pristine p(2×2)-reconstructed Si(100) with buckled dimers, surface Si atom (bonded to 3 Si, and to O of the adsorbate; 0.4 Å below the adsorbate-free surface's top heavy atom) beside reacted Si(OEt)4 (split into C6H15O3Si (on Si) and C2H5O (on Si)), coverage 0.85 × 10¹⁴ cm⁻²
functional: r2SCAN+rVV10
remark: other products may be lower
minimum Si–Si bond length: 2.34 angstrom
longest Si–Si bond length: 2.41 angstrom
d(Si–O_ads): 1.83 angstrom